DFT results

crystal; symmetry; system; method; remark; result; expt.
Ti2HfCN2; P3m1; -4.5% biaxial strain in the (11-20) plane; LDA (VWN); -; DOS near EF (about ±0.2 eV) 0.317 states/eV per atom; -
ZrWSi4; C2/m; on the lattice of NbWSi4; PBEsol; -; DOS near EF (about ±0.2 eV) 0.319 states/eV per atom; -
ZrTa2N3; P-3m1; -; PBEsol; -; DOS near EF (about ±0.2 eV) 0.362 states/eV per atom; -
fluorite-type PtAl2; Fm-3m; -; WC; -; "DOS near EF (about ±0.2 eV) 0.393 states/eV per atom; Fermi-surface average of vF 9.945 10⁵ m/s; isotropic shear modulus μ (Hill approximation) 39.30 GPa; isotropic Young's modulus in the Voigt–Reuss–Hill (VRH) scheme 107.1 GPa; elastic constant C11 176.2 GPa; elastic constant C12 106.4 GPa"; -
InVTe4; P2/m; -; PBE+D3(BJ); -; "DOS near EF (about ±0.2 eV) 0.763 states/eV per atom; spin polarization around the Fermi energy 11.94 %; maximum local spin moment 0.991 μB"; -
PtCu5; C2/m; -; PBE; -; DOS near EF (about ±0.2 eV) 0.320 states/eV per atom; -
CuSbS2; R3m; -; rVV10; -; "DOS near EF (about ±0.2 eV) 0.562 states/eV per atom; Fermi-surface average of vF 4.553 10⁵ m/s"; -
Pb2In; I4/mmm; on the lattice of Hg2In; PBEsol; -; "DOS near EF (about ±0.2 eV) 0.489 states/eV per atom; Fermi-surface average of vF 13.05 10⁵ m/s"; -
TiHfCN; P4/mmm; +1.5% biaxial strain in the (001) plane, other dimensions held; r2SCAN; -; "DOS near EF (about ±0.2 eV) 0.286 states/eV per atom; Fermi-surface average of vF 6.890 10⁵ m/s"; -
TaW4N5; R-3m; at 8 GPa; LDA; -; DOS near EF (about ±0.2 eV) 0.644 states/eV per atom; -
Sn2GeSi; R3m; -1.2% uniaxial strain along [11-20]; WC; -; "DOS near EF (about ±0.2 eV) 0.204 states/eV per atom; Fermi-surface average of vF 5.228 10⁵ m/s"; -
ThCr2Si2-type SrPd2Sb2; -; -; LDA; -; DOS near EF (about ±0.2 eV) 0.389 states/eV per atom; -
GeSSe; -; nanosheet, on the lattice of TiSSe; PBE; -; DOS near EF (about ±0.2 eV) 0.249 states/eV per atom; -
Hf2Zr3N5; R-3m; +1% uniaxial strain along [010]; PBE; -; "DOS near EF (about ±0.2 eV) 0.327 states/eV per atom; ΔE vs. the undeformed cell 1.286 meV/atom; uniaxial tensile stress (negative in compression) 3.580 GPa"; -
MgLaGa; P-62m; on the lattice of MgGdGa; PBEsol+U; doubtful; DOS near EF (about ±0.2 eV) 0.388 states/eV per atom; -
CrS; P6_3/mmc; -; PBEsol; not the ground state; "DOS near EF (about ±0.2 eV) 0.782 states/eV per atom; Fermi-surface average of vF 3.138 10⁵ m/s; spin polarization around the Fermi energy 2.53 %; maximum local spin moment 2.235 μB"; CrS (C2/c): ordered moment 3.4 μB (for Cr, 77 K)
InSb3Te6; Cm; +5.4% shear strain between [001] and [010]; PBE+D3(BJ); -; "DOS near EF (about ±0.2 eV) 0.107 states/eV per atom; ΔE vs. the undeformed cell 5.892 meV/atom; tangential stress 1.125 GPa"; -
Au; -; -; PBEsol; -; "DOS near EF (about ±0.2 eV) 0.293 states/eV per atom; Fermi-surface average of vF 13.16 10⁵ m/s"; -
IrCoNi2Si4; Pm; -2.4% biaxial strain in the (001) plane; PBEsol; -; "DOS near EF (about ±0.2 eV) 0.339 states/eV per atom; ΔE vs. the undeformed cell 15.35 meV/atom; mean in-plane stress σ∥ (positive = tensile) -8.379 GPa"; -
RuCoNiSi6; P3m1; -1% uniaxial strain along [1-100]; PBE; -; DOS near EF (about ±0.2 eV) 0.350 states/eV per atom; -
Ge3C; P-4m2; -; PBE; -; DOS near EF (about ±0.2 eV) 0.110 states/eV per atom; -
NiAl7; P-6m2; -; PBE; -; DOS near EF (about ±0.2 eV) 0.391 states/eV per atom; -
CoAu2InSb; P3m1; -; WC; -; "DOS near EF (about ±0.2 eV) 1.075 states/eV per atom; spin polarization around the Fermi energy -64.49 %; maximum local spin moment 1.620 μB"; -
Lu3InN; Pm-3m; on the lattice of Pr3InN; PBEsol; -; DOS near EF (about ±0.2 eV) 0.428 states/eV per atom; -